Calculated properties

optB88-vdW//rev-vdW-DF2 predicts that the reaction Co(CH2CHCH2)* + H* → Co* + CH3CHCH2* on Co/Si-terminated CoSi2(110) (remark: the same calculation in rev-vdW-DF2 missed its lab check; the saddle is only one stage's, and another may be higher; DFT didn't follow the whole path) has an activation barrier from the separately adsorbed reactants of 0.66 eV.

rev-vdW-DF2 gives the reaction RuF5* + AlCl2* → RuF4* + AlCl2F* on the Al/Ru-terminated RuAl(110) surface (remark: this method missed its lab check) an activation barrier from the separately adsorbed reactants of 0.35 eV.

rev-vdW-DF2 predicts that the HfN(100) surface reaction H$_2$O(ad) + O(ad) → 2 OH(ad) (Hf/N termination) (remark: this method missed its lab check) has an activation barrier from the separately adsorbed reactants of 0.24 eV.

RPBE//rev-vdW-DF2 predicts that the reaction Ti(N(CH3)2)2Cl2* + H* → Ti(N(CH3)2)Cl2* + HN(CH3)2* on Al-terminated Al3Ti(110) precovered with 17.1 H per nm² (slab area 1.4 × 10⁻¹⁴ cm² per cell) (remark: the layer rearranges into a higher form than its reference, and a lower one may exist; the surface itself rearranges; the search may have missed a lower arrangement of the layer) has an activation barrier from the separately adsorbed reactants of 1.78 eV.

r2SCAN+rVV10//rev-vdW-DF2 gives the reaction Ir(cod)(Cp)* + O* → Ir(Cp)* + cyclo[CH(O)CH2CH2CHCHCH2CH2CH]* on Ir(211) (cod: 1,5-cyclooctadiene) (remark: the same calculation in rev-vdW-DF2 missed its lab check; an adsorbate's ring lies on the surface, and has nearly left its metal; the saddle is only one stage's, and another may be higher; the barrier may be far too high, as the path may not begin at the reactant's lowest pose; DFT didn't follow the whole path) an activation barrier from the separately adsorbed reactants of 3.54 eV.

rev-vdW-DF2 gives the reaction Ni(acac)2* + H* → Ni(acac)* + Hacac* on Al-terminated Ni2Al3(10-11) (Hacac: acetylacetone (enol), acac: acetylacetonate) (remark: this method missed its lab check; a much lower path may exist; only an estimate, as no saddle converged) an activation barrier from the separately adsorbed reactants of 3.16 eV.

RPBE//rev-vdW-DF2 gives the reaction Ni(tmeda)Cl2* + Al(CH3)2Cl* → Ni(tmeda)Cl* + Al(CH3)2Cl2* on Al-terminated NiAl(100) (tmeda: tetramethylethylenediamine) (remark: the barrier may be far too high, as the path may not begin at the reactant's lowest pose) an activation barrier from the separately adsorbed reactants of 1.30 eV.

optB88-vdW//rev-vdW-DF2 gives the reaction HfBr4* + H* → HfBr3* + HBr* on Si-terminated HfSi(210) (axes b < c < a) (remark: the same calculation in rev-vdW-DF2 missed its lab check; the saddle is only one stage's, and another may be higher; DFT didn't follow the whole path) an activation barrier from the separately adsorbed reactants of 2.00 eV.

r2SCAN+rVV10//rev-vdW-DF2 gives the reaction of adsorbed SiCl with adsorbed H to form adsorbed HCl and adsorbed Si on rhodium (211) (remark: the same calculation in rev-vdW-DF2 missed its lab check; a lower path, on which other bonds change too, may exist; the path's real top is probably higher; probably too high; only an estimate, as no saddle converged; the slab's lower magnetic state isn't used; a reactant or product has no intact minimum) an activation barrier from the separately adsorbed reactants of 3.26 eV.

RPBE//rev-vdW-DF2 gives the reaction Ni(Me-amd)2* + H* → Ni(Me-amd)* + HMe-amd* on Ni/Si-terminated NiSi(010) (axes b < a < c) (HMe-amd: N,N'-dimethylacetamidine, Me-amd: N,N'-dimethylacetamidinate) (remark: the surface itself rearranges; may include a sideways shift of the top layer, which this method favours; only an estimate, as no saddle converged) an activation barrier from the separately adsorbed reactants of 0.82 eV.

optB88-vdW//rev-vdW-DF2 predicts that the reaction CH2C(O)CHCHCHC* + O* → CH2C(O)CCHCHC* + OH* on Pt(111) (remark: the same calculation in rev-vdW-DF2 missed its lab check) has an activation barrier from the separately adsorbed reactants of 1.13 eV.

r2SCAN+rVV10//rev-vdW-DF2 predicts that WO$_2$(C$_2$H$_5$)Cl* + H* → WO$_2$Cl* + C$_2$H$_6$* on W(110) (remark: the same calculation in rev-vdW-DF2 missed its lab check) has an activation barrier from the separately adsorbed reactants of 1.64 eV.